Computed values

r²SCAN run on Pu-Co compound Pu₃Co (#63), NSP calculation finished: density = 19.75 g/cm³, cohesive energy = 2.81 eV/atom, states at Fermi level = 1.876 per eV per atom; vs lab value: Pu3Co (orthorhombic, Cmcm): density = 14.76 g/cm³ (X-ray density)
r²SCAN run on ZrFeSi (Pnma), no spin finished: density = 6.58 g/cm³, cohesive energy = 5.63 eV/atom, states at Fermi level = 0.325 per eV per atom
r2SCAN+U run on Mn3(AsO4)2 (P21/c) finished: density = 4.28 g/cm³, energy above competing phases = -17 meV/atom
r2SCAN+U run on Mg₃₀NbVO₃₂ (magnesium niobium vanadium oxide) (#123) finished: density = 3.80 g/cm³, energy above competing phases = 50 meV/atom
OFR2 run on Fe-Al compound FeAl₆ (#63) finished: density = 3.53 g/cm³, states at Fermi level = 0.341 per eV per atom; vs lab value: density = 3.407 g/cm³ (X-ray)
r²SCAN run on Sc-Ir-Ga compound Sc₃Ir₄Ga (#47) finished: density = 12.79 g/cm³, energy above competing phases = 26 meV/atom, cohesive energy = 6.38 eV/atom, states at Fermi level = 0.13 per eV per atom
r²SCAN run on SrGe6N8 (Imm2) finished: density = 5.17 g/cm³, energy above competing phases = -15 meV/atom, cohesive energy = 4.55 eV/atom
r²SCAN run on BaMg4Si3 (P4/mmm) finished: density = 2.89 g/cm³, energy above competing phases = -10 meV/atom, states at Fermi level = 0.11 per eV per atom
r²SCAN run on Cu2ZrSn (Fm-3m) finished: density = 8.52 g/cm³, energy above competing phases = 159 meV/atom, cohesive energy = 4.35 eV/atom, states at Fermi level = 0.38 per eV per atom
r²SCAN run on HfZr₃Se₆ (hafnium zirconium selenide) (#12) finished: density = 6.66 g/cm³, energy above competing phases = 27 meV/atom, cohesive energy = 5.41 eV/atom, states at Fermi level = 0.49 per eV per atom
r²SCAN run on Ba₄ZnSi₃ (barium zinc silicide) (#38) finished: density = 4.39 g/cm³, energy above competing phases = 40 meV/atom, states at Fermi level = 0.44 per eV per atom
r²SCAN run on Zr-Cu-Zn compound Zr₆Cu₇Zn₁₆ (#225) finished: density = 7.85 g/cm³, energy above competing phases = -7 meV/atom, cohesive energy = 3.21 eV/atom, states at Fermi level = 0.43 per eV per atom
r²SCAN run on Li₂O₄SiSr (#121) finished: density = 3.62 g/cm³, cohesive energy = 5.51 eV/atom
r²SCAN run on B₂GeMg₂Rh₅ (#127) finished: density = 8.62 g/cm³, energy above competing phases = -102 meV/atom, cohesive energy = 5.37 eV/atom, states at Fermi level = 0.19 per eV per atom
r²SCAN run on Sc₂V₃O₈ (scandium vanadium oxide) (#12) finished: density = 4.37 g/cm³, energy above competing phases = 6 meV/atom, cohesive energy = 6.55 eV/atom
r²SCAN run on AsFeMn₂O₆ (#14) finished: density = 5.65 g/cm³, cohesive energy = 4.76 eV/atom
r²SCAN run on Y-Co-Ga compound Y₃Co₃Ga₈ (#71) finished: density = 6.97 g/cm³, energy above competing phases = 44 meV/atom, cohesive energy = 4.03 eV/atom, states at Fermi level = 0.31 per eV per atom
r²SCAN run on Ta2AuAl3 (P63/mmc) finished: density = 11.24 g/cm³, energy above competing phases = -39 meV/atom, cohesive energy = 5.45 eV/atom, states at Fermi level = 0.21 per eV per atom
PBEsol run on TiRe (Pm-3m) finished: density = 13.26 g/cm³, energy above competing phases = 36 meV/atom, states at Fermi level = 0.67 per eV per atom
r2SCAN+rVV10 run on Ba₂O₆SeSr (#225) finished: density = 6.14 g/cm³, energy above competing phases = -61 meV/atom, cohesive energy = 5.02 eV/atom
r2SCAN+rVV10 run on Te2O3F2 (P-1) finished: density = 5.71 g/cm³, energy above competing phases = -20 meV/atom, cohesive energy = 3.76 eV/atom
r²SCAN run on LiMgAs (F-43m) finished: density = 3.01 g/cm³, energy above competing phases = -88 meV/atom, cohesive energy = 2.95 eV/atom
r²SCAN run on Y-Pb compound YPb₃ (#221) finished: density = 10.28 g/cm³, cohesive energy = 3.51 eV/atom, states at Fermi level = 0.656 per eV per atom
r2SCAN+rVV10 run on Ba₂SnS₄ (barium tin sulfide) (#14) finished: density = 4.31 g/cm³, energy above competing phases = -4 meV/atom, cohesive energy = 4.57 eV/atom; vs lab value: density = 4.24 g/cm³ (α, monoclinic, calculated from lattice parameters, X-ray)
r2SCAN+U run on hollandite-type Cr₄O₈Rb finished: density = 4.90 g/cm³, energy above competing phases = 19 meV/atom, states at Fermi level = 0.21 per eV per atom
r²SCAN run on MgCdO₂ (magnesium cadmium oxide) (#166) finished: density = 6.27 g/cm³, energy above competing phases = 59 meV/atom, cohesive energy = 4.17 eV/atom
r2SCAN+rVV10 run on Cd₂Ge₂PSb₃ (#5) finished: density = 5.56 g/cm³, energy above competing phases = 62 meV/atom, cohesive energy = 2.85 eV/atom
r2SCAN+U run on CaVO₂ (calcium vanadium oxide) (#141) finished: density = 4.34 g/cm³, energy above competing phases = 64 meV/atom
r²SCAN run on Sc3GaO6 (R-3) finished: density = 4.39 g/cm³, energy above competing phases = 11 meV/atom, cohesive energy = 6.60 eV/atom
r2SCAN+rVV10 run on CuS₂ (copper sulfide) (#58) finished: density = 4.38 g/cm³, energy above competing phases = -21 meV/atom, cohesive energy = 3.64 eV/atom, states at Fermi level = 0.41 per eV per atom; vs lab value: CuS2 (pyrite type, Pa-3): density = 4.24 g/cm³
r²SCAN run on antiperovskite Co₃NPd finished: density = 9.06 g/cm³, energy above competing phases = -8 meV/atom, cohesive energy = 4.63 eV/atom, states at Fermi level = 0.77 per eV per atom
r²SCAN run on AsCsF₆ (#148) finished: density = 3.94 g/cm³, energy above competing phases = -290 meV/atom, cohesive energy = 3.77 eV/atom